Compound	Space group	Case	Functional	Result
Si2CN4	#41	Re replacing C (Re(C))	r²SCAN	nearest-neighbour distance d_NN of Re (neighbour: N), charge 0 1.74 Å; Re dopant offset from the lattice site at q = 0 1.22 Å; nearest-neighbour distance d_NN of Re (neighbour: N), charge -1 1.76 Å; Re dopant offset from the lattice site at q = -1 1.18 Å; nearest-neighbour distance d_NN of Re (neighbour: N), charge -2 1.76 Å; Re dopant offset from the lattice site at q = -2 1.23 Å
Al7BN8	#8	Re replacing B (Re(B)), ordered alloy	DD-RSH-CAM	nearest-neighbour distance d_NN of Re (neighbour: N), charge +4 1.80 Å; Re dopant offset from the lattice site at q = +4 0.10 Å; nearest-neighbour distance d_NN of Re (neighbour: N), charge +3 1.84 Å; Re dopant offset from the lattice site at q = +3 0.15 Å; nearest-neighbour distance d_NN of Re (neighbour: N), charge +2 1.91 Å; Re dopant offset from the lattice site at q = +2 0.23 Å